Simulation summary

r²SCAN+rVV10 gives the band of the bend of SiH bonded to three Si (4 modes per cell) at the reacting site after the step Si-H* + RuCp2 → Si-Ru(C5H5)* + CpH on (2×1)-reconstructed Si(100) surface with each dimer atom capped by a single H (1.2 nm² supercell) (remark: the product may have lower forms) an intensity-weighted centroid of the harmonic frequencies of 629 cm-1 and a harmonic wavenumber after deuteration (H → D) of 464 cm-1.
PBEsol predicts that the band of the rock of CH3 bonded to Si (mixed with the antisymmetric Si-C stretch of CH3 bonded to Si; the 2nd highest in wavenumber of 3 such; 2 modes per cell) at the reacting site after the step O-H* + SiMe3(OEt) → O-SiMe3* + EtOH on a-SiO2 surface at a coverage of 4.1 OH/nm² (1.5 nm² supercell) (remark: such values missed their lab check in r2SCAN+rVV10; one small patch, and a learned potential made the glass; the product may have lower forms) has an intensity-weighted centroid of the harmonic frequencies of 745 cm-1.